- PtIr₂ in I4/mmm, #139: DFT (r2SCAN) ρab (phonon-limited, 300 K) 7.890 μΩ cm, c-axis electron-phonon resistivity at 300 K 9.969 μΩ cm, electron-phonon coupling parameter 0.477, mean free path le of conduction electrons at 300 K 5.843 nm
- Cu₂LaBaSb₂ in P-3m1, #164: DFT (r2SCAN) (remark: doubtful) ρab (phonon-limited, 300 K) 83.59 μΩ cm, c-axis electron-phonon resistivity at 300 K 3055 μΩ cm, electron-phonon coupling parameter 0.443, mean free path le of conduction electrons at 300 K 2.941 nm